Simulation summary

DFT-r2SCAN predicts that the (001) MoGeSi surface (space group Cmcm, #63) (9.3 Å thick layer) (remark: doubtful: it includes the strain energy of another functional's geometry) has an E<sub>surf</sub> of 2.00 J/m^2. DFT-PBEsol predicts that the (100) surface of V2SeS (space group Pmmn) (4.8 Å film) has an E<sub>surf</sub> of 1.11 J/m^2. DFT-r2SCAN predicts that the (11-20) surface of Al2PSb (space group R3m) (8.3 Å film) has an E<sub>surf</sub> of 0.65 J/m^2. MACE-MPA-0 (machine-learned potential) gives the (010) HfTa<sub>2</sub>C<sub>3</sub> surface (space group Immm, #71) (4.5 Å thick layer) an E<sub>surf</sub> of 2.03 J/m^2. MACE-MPA-0+D3(BJ) (machine-learned potential) gives the (100) Mg<sub>4</sub>ZnO<sub>5</sub> surface (space group C2/m, #12) (17.2 Å thick layer) an E<sub>surf</sub> of 3.16 J/m^2. vdW-DF gives the (11-20) surface of K4PtPd (space group R-3m) (8.0 Å film) (remark: doubtful: it includes the strain energy of another functional's geometry) an E<sub>surf</sub> of 0.36 J/m^2. DFT-PBE gives the (101) CaCo<sub>2</sub>As<sub>2</sub> surface (space group I4/mmm, #139) (11.2 Å thick layer) an E<sub>surf</sub> of 1.00 J/m^2. DFT (LDA) predicts that the (0001) dhcp elemental silver surface (4.7 Å thick layer) (remark: doubtful: it includes the strain energy of another functional's geometry) has an E<sub>surf</sub> of 1.16 J/m^2. Experiment gives Ag (Fm-3m) a mean surface energy of 1.14 J/m² (crystal-vapour). WC predicts that the (11-20) MgZn<sub>4</sub>Te<sub>5</sub> surface (space group R3m, #160) (4.3 Å thick layer) (remark: doubtful: it includes the strain energy of another functional's geometry) has an E<sub>surf</sub> of 0.30 J/m^2. PET-OMat-S (machine-learned potential) predicts that the (010) Hf<sub>2</sub>TiMoC<sub>4</sub> surface (space group C2/m, #12) (6.3 Å thick layer) has an E<sub>surf</sub> of 2.91 J/m^2. DFT-r2SCAN gives the (100) surface of BaCdAsF (space group P4/nmm) (4.4 Å film) an E<sub>surf</sub> of 0.64 J/m^2. DFT-PBEsol gives the (11-20) surface of CdSiCTe (space group R3m) (3.9 Å film) an E<sub>surf</sub> of 0.45 J/m^2. DFT-r2SCAN predicts that the (0001) omega-zirconium surface (11.4 Å thick layer) has an E<sub>surf</sub> of 2.17 J/m^2. Experiment gives Zr (α (hcp), P63/mmc) a mean surface energy of 1.9 J/m². DFT-PBEsol predicts that the (110) surface of Fe2CoNi (space group P4/mmm) (8.1 Å film) (remark: doubtful: the cells may differ in a second way, such as a distortion that only some of them made, so their differences needn't come from the stated change) has an E<sub>surf</sub> of 2.22 J/m^2. DFT-PBEsol predicts that the (010) NbMo surface (space group Cmmm, #65) (9.1 Å thick layer) has an E<sub>surf</sub> of 2.73 J/m^2. DFT (LDA) gives the (010) surface of Ge2SSe (space group Cm) (5.8 Å film) (remark: doubtful: it includes the strain energy of another functional's geometry) an E<sub>surf</sub> of 0.55 J/m^2. TPSS predicts that the (001) OsSbS surface (space group P2<sub>1</sub>/c, #14) (11.6 Å thick layer) (remark: doubtful: it includes the strain energy of another functional's geometry) has an E<sub>surf</sub> of 1.28 J/m^2. PET-OMAD-S (machine-learned potential) predicts that the (11-20) CdHgZn<sub>2</sub>S<sub>4</sub> surface (space group P3m1, #156) (3.9 Å thick layer) has an E<sub>surf</sub> of 0.28 J/m^2. SevenNet-0 (machine-learned potential) predicts that the (001) IrPtSi<sub>2</sub> surface (space group P2<sub>1</sub>/m, #11) (18.1 Å thick layer) has an E<sub>surf</sub> of 0.92 J/m^2. PET-MAD-S 1.6 (machine-learned potential) gives the (001) surface of PbCl2-type ThS2 (space group Pnma) (12.8 Å film) an E<sub>surf</sub> of 0.85 J/m^2. PET-OMAD-S (machine-learned potential) predicts that the (010) OsSbSe surface (space group P2<sub>1</sub>/c, #14) (9.5 Å thick layer) has an E<sub>surf</sub> of 1.11 J/m^2. DFT-PBEsol gives the (111) palladium diselenide surface (space group Pa-3, #205) (3.6 Å thick layer) (remark: doubtful: it includes the strain energy of another functional's geometry) an E<sub>surf</sub> of 0.72 J/m^2. PET-OMAD-S (machine-learned potential) predicts that the (100) LaSbTe surface (space group P4/nmm, #129) (6.6 Å thick layer) has an E<sub>surf</sub> of 0.76 J/m^2. DFT-PBE gives the (11-20) GaAlN<sub>2</sub> surface (space group P3m1, #156) (4.7 Å thick layer) (remark: doubtful: it includes the strain energy of another functional's geometry) an E<sub>surf</sub> of 2.08 J/m^2.